FeCoNi intermetallic (Imm2, #44), (010) face, 8.7 Å thin film; DFT (LDA); γ_surf 3.05 J/m²
Co₂ZnSn intermetallic (P4/mmm, #123), (110) face, 4.3 Å thin film; RPBE (remark: doubtful: it includes the strain energy of another functional's geometry); γ_surf 0.90 J/m²
(110)-oriented ferroelectric sodium nitrite surface, 5.9 Å thin film; PET-MAD-S 1.6 (machine-learned potential); γ_surf 0.17 J/m²
TaW2Mo2 (C2/m), (100) surface, 19.4 Å film; rev-vdW-DF2 (remark: doubtful: it includes the strain energy of another functional's geometry); γ_surf 3.77 J/m²